Simulation summary

Task: estimate the PBEsol result for Cu2RhPt in P4mm.
Answer: resistivity times mean free path, ρλ (mean over directions) 7.084 10⁻¹⁶ Ω m², resistivity times mean free path, ρλ (in the basal plane) 6.029 10⁻¹⁶ Ω m², resistivity times mean free path, ρλ (along c) 10.89 10⁻¹⁶ Ω m², Poisson's ratio (Hill average) 0.333, longitudinal speed of sound in a polycrystal 4.918 km/s and transverse speed of sound in a polycrystal 2.462 km/s

Task: estimate the PBEsol result for tetragonal PtAgCu2 in I-4m2.
Answer: resistivity times mean free path, ρλ (mean over directions) 9.415 10⁻¹⁶ Ω m², resistivity times mean free path, ρλ (in the basal plane) 9.633 10⁻¹⁶ Ω m², resistivity times mean free path, ρλ (along c) 9.008 10⁻¹⁶ Ω m² and Poisson's ratio (Hill average) 0.406